First-principles data

According to GGA-PBEsol, ordered Ga₀.₆₂₅Al₀.₃₇₅N (Cm) (+1.5% uniaxial strain along [001], other dimensions held) has a mean distance to the nearest neighbour of 1.923 Å, a shortest distance from N to its first shell of neighbours of 1.905 Å and a longest distance from N to its first shell of neighbours of 1.973 Å.
At the r2SCAN meta-GGA level, Nb5C6 (P63/mcm) (+5.4% shear strain between [11-20] and [0001]) shows a mean distance to the nearest neighbour of 2.157 Å, a shortest distance from Nb to its first shell of neighbours of 2.136 Å and a longest distance from Nb to its first shell of neighbours of 2.308 Å.
According to GGA-PBEsol, Ti₃Hf₂CrN₆ (P-6) (on the lattice of Ti3CrMo2N6) (remark: doubtful) has a mean distance to the nearest neighbour of 1.985 Å and a mean distance from the Hf site to its 6 nearest neighbours of 2.130 Å.
According to rev-vdW-DF2, NbReSe₄ (P-6m2) (on the lattice of NbReS4) has a mean distance to the nearest neighbour of 2.536 Å and a mean distance from the Se site to its 3 nearest neighbours of 2.536 Å.
At the r2SCAN meta-GGA level, NbMo₃N₄ (P2/m) (on the lattice of HfMo3N4) shows a mean distance to the nearest neighbour of 2.194 Å and a mean distance from the Nb site to its 6 nearest neighbours of 2.213 Å.
According to rev-vdW-DF2, SnCd₃Se₃Te (Pm) (on the lattice of SnGe3Se3Te) has a mean distance to the nearest neighbour of 2.793 Å and a mean distance from the Cd site to its 3 nearest neighbours of 2.842 Å.
At the PBE+D3(BJ) level, Al8Se5S3 (Pm) (+2.4% biaxial strain in the (001) plane, other dimensions held) shows a mean distance to the nearest neighbour of 2.400 Å, a shortest distance from Al to its first shell of neighbours of 2.347 Å and a longest distance from Al to its first shell of neighbours of 2.570 Å.
According to GGA-PBE, C15 TaCo₂ (+3.6% uniaxial strain along [001], other dimensions held) has a mean distance to the nearest neighbour of 2.520 Å, a shortest distance from Co to its first shell of neighbours of 2.380 Å and a longest distance from Co to its first shell of neighbours of 2.424 Å.
According to r2SCAN meta-GGA, Pt₃Pd₅Si₈ (Pm) (+3.6% shear strain between [001] and [010]) has a mean distance to the nearest neighbour of 2.425 Å, a shortest distance from Si to its first shell of neighbours of 2.414 Å and a longest distance from Si to its first shell of neighbours of 2.901 Å.
At the GGA-PBE level, Cu₂H₂OS (Pm) (-2.4% uniaxial strain along [010], other dimensions held) shows a mean distance to the nearest neighbour of 1.478 Å, a shortest distance from Cu to its first shell of neighbours of 1.990 Å and a longest distance from Cu to its first shell of neighbours of 2.578 Å.
At the GGA-PBEsol level, La2RuScO6 (I4/m) (on the lattice of La2RuAlO6) shows a mean distance to the nearest neighbour of 2.046 Å and a mean distance from the Sc site to its 6 nearest neighbours of 1.982 Å.
According to DFT-LDA, a sheet of TiVP2S6 (+0.8% biaxial strain in its plane) has a mean distance to the nearest neighbour of 2.130 Å, a height between the outermost atoms of 3.088 Å, a shortest distance from V to its first shell of neighbours of 2.413 Å and a longest distance from V to its first shell of neighbours of 2.413 Å.
According to GGA-PBE, SnSi2 (P3m1) (-3.6% biaxial strain in the (0001) plane, other dimensions held) has a mean distance to the nearest neighbour of 2.431 Å, a shortest distance from Si to its first shell of neighbours of 2.342 Å and a longest distance from Si to its first shell of neighbours of 2.590 Å.
At the GGA-PBEsol level, a sheet of In2SeS shows a mean distance to the nearest neighbour of 2.575 Å, a height between the outermost atoms of 5.246 Å, a lattice constant a of 3.908 Å and a mean distance from the In site to its 4 nearest neighbours of 2.623 Å.
According to r2SCAN meta-GGA, Hf₄CN₃ (Cmmm) (on the lattice of Ti4CN3) has a mean distance to the nearest neighbour of 2.127 Å and a mean distance from the Hf site to its 6 nearest neighbours of 2.131 Å.
According to r2SCAN meta-GGA, TaNbMo4P6 (Cm) (-4.5% biaxial strain in the (100) plane, other dimensions held) has a mean distance to the nearest neighbour of 2.385 Å, a shortest distance from Mo to its first shell of neighbours of 2.364 Å and a longest distance from Mo to its first shell of neighbours of 2.407 Å.
At the GGA-PBE level, LaYRu4As4 (C2/m) (on the lattice of LaYRu4P4) shows a mean distance to the nearest neighbour of 2.521 Å and a mean distance from the As site to its 5 nearest neighbours of 2.402 Å.
At the r2SCAN meta-GGA level, Ag2AuSn (P3m1) (on the lattice of Ag2CuSn) shows a mean distance to the nearest neighbour of 2.804 Å and a mean distance from the Au site to its 12 nearest neighbours of 2.952 Å.
At the rev-vdW-DF2 level, CoNbSe₄ (P-6m2) (-1.5% biaxial strain in the (0001) plane, other dimensions held) shows a mean distance to the nearest neighbour of 2.483 Å, a shortest distance from Co to its first shell of neighbours of 2.377 Å and a longest distance from Co to its first shell of neighbours of 2.377 Å.
At the GGA-PBE level, BiOCl (P4/nmm) (on the lattice of YOCl) shows a mean distance to the nearest neighbour of 2.547 Å and a mean distance from the Bi site to its 4 nearest neighbours of 2.311 Å.
At the GGA-PBEsol level, an ultrathin sheet of Sb₂TaNbSe₈ shows a mean distance to the nearest neighbour of 2.587 Å, a height between the outermost atoms of 3.145 Å, a lattice constant a of 7.317 Å, a lattice constant b of 13.56 Å and a mean distance from the Se site to its first shell of neighbours of 3.059 Å.
At the PBE+D3(BJ) level, Bi2Te (P-3m1) (on the lattice of Bi2Se) shows a mean distance to the nearest neighbour of 3.053 Å and a mean distance from the Te site to its first shell of neighbours of 3.123 Å.
According to GGA-PBEsol, ordered Sn₀.₅Si₀.₅O₂ (Cmmm) (+6.75% shear strain between [100] and [010]) has a mean distance to the nearest neighbour of 1.841 Å, a shortest distance from Sn to its first shell of neighbours of 2.021 Å and a longest distance from Sn to its first shell of neighbours of 2.085 Å.
At the GGA-PBEsol level, Ga₂AlP₃ (P3m1) (+2% biaxial strain in the (0001) plane, other dimensions held) shows a mean distance to the nearest neighbour of 2.377 Å, a shortest distance from P to its first shell of neighbours of 2.370 Å and a longest distance from P to its first shell of neighbours of 2.396 Å.